Computed values

the gas-phase reaction Al(C2H5)2I → Al(C2H5)2 + I by r2SCAN+rVV10//PBE0-D3(BJ) (remark: not checked against measurements) => enthalpy of reaction at 298 K 356.3 kJ mol⁻¹
gas-phase reaction SiH3Cl + H2O → SiH3(OH) + HCl by CCSD(T)//PBE0-D3(BJ) => enthalpy of reaction at 298 K 3.2 kJ mol⁻¹
the gas-phase addition WO2Cl2 + Si2H6 → W(SiH3O)2Cl2 by ωB97M-V//ωB97X-D3(BJ) (remark: not checked against measurements; strong spin-orbit coupling is left out) => ΔH_rxn at 298 K -99.7 kJ mol⁻¹, reaction free energy ΔG at 100 °C and 1 bar -52.1 kJ mol⁻¹, reaction free energy ΔG at 200 °C and 1 bar -37.0 kJ mol⁻¹, reaction free energy ΔG at 300 °C and 1 bar -21.6 kJ mol⁻¹, reaction free energy ΔG at 400 °C and 1 bar -6.0 kJ mol⁻¹
gas-phase reaction Si(OtBu)4 + NH3 → Si(NH2)(OtBu)3 + tBuOH by r2SCAN-D4//PBE0-D3(BJ) (remark: not checked against measurements) => enthalpy of reaction at 298 K 58.4 kJ mol⁻¹
the gas-phase reaction SeH(NiPr2) → SeH2 + iPrN=CMe2 by CCSD(T)//PBE0-D3(BJ) (remark: not checked against measurements) => enthalpy of reaction at 298 K -12.9 kJ mol⁻¹
gas-phase reaction Mo(MeCp)(CO)(NO) + Si(NH2)4 → MoH(NHSi(NH2)3)(MeCp)(CO)(NO), second reactant: a molecular model of an amino group; surface modeled: silicon nitride by r2SCAN-D4//ωB97X-D3(BJ) (remark: not checked against measurements) => ΔH_rxn at 298 K -78.2 kJ mol⁻¹
gas-phase reaction Zr(nPr)Cl3 → ZrHCl3 + propene by CCSD(T)//PBE0-D3(BJ) (remark: not checked against measurements) => enthalpy of reaction at 298 K 129.7 kJ mol⁻¹
gas-phase reaction B(NEt2)3 + NH3 → B(NH2)(NEt2)2 + HNEt2 by ωB97M(2)//PBE0-D3(BJ) (remark: not checked against measurements) => enthalpy of reaction at 298 K -0.9 kJ mol⁻¹
the gas-phase protolysis Ru(EtCp)2 + CH3OH → Ru(CH3O)(EtCp) + EtCpH, EtCpH: 1-ethylcyclopentadiene by PBE0-D3(BJ)//ωB97X-D3(BJ) (remark: the same calculation in ωB97M-V missed its lab check on transition metals' reaction enthalpies) => ΔH_rxn at 298 K 255.1 kJ mol⁻¹
gas-phase reaction W(C6H6)2 → W(C6H6) + C6H6 by ωB97M-V//PBE0-D3(BJ) in PySCF (remark: not checked against measurements; a ground state's spin is unsure) => enthalpy of reaction at 298 K 376.6 kJ mol⁻¹
gas-phase reaction Al(acac)Cl2 → Al(acac)Cl + Cl, acac: acetylacetonate by PBE0-D3(BJ) (remark: not checked against measurements) => enthalpy of reaction at 298 K 513.2 kJ mol⁻¹, ΔrS(298 K, 1 bar) 134 J/(mol K)
vapor-phase reaction of the trimethylenemethane complex Ru(TMM)(CO)2 with Si2H6 yielding Ru(SiH3)2(TMM)(CO)2, tmm: trimethylenemethane by r2SCAN-D4//ωB97X-D3(BJ) (remark: the same calculation in ωB97M-V missed its lab check on transition metals' reaction enthalpies; the bond is only partly broken in the product) => ΔH_rxn at 298 K -126.3 kJ mol⁻¹
gas-phase reaction SiH3(NsBu2) + HF → SiH3F + HNsBu2 by PBE0-D3(BJ) (remark: not checked against measurements) => enthalpy of reaction at 298 K -78.4 kJ mol⁻¹, entropy change of the reaction at 298 K and 1 bar 23 J/(mol K)
gas-phase reaction CF3CHO → CF3 + HCO by CCSD(T)//PBE0-D3(BJ) (remark: not checked against measurements) => enthalpy of reaction at 298 K 345.3 kJ mol⁻¹
gas-phase reaction AsH2(SiH3) → AsH + SiH4 by r2SCAN-D4//PBE0-D3(BJ) (remark: not checked against measurements) => enthalpy of reaction at 298 K 182.6 kJ mol⁻¹
gas-phase reaction AlH(CH3)Br → AlHBr + CH3 by rev-vdW-DF2//PBE0-D3(BJ) (remark: not checked against measurements) => enthalpy of reaction at 298 K 325.4 kJ mol⁻¹